DFT results

Y4Co3Ge8 in Pmm2, No. 25
functional: DFT (r2SCAN)
elastic stiffness C44: 49.5 GPa
elastic stiffness C55: 57.6 GPa
elastic stiffness C66: 45.6 GPa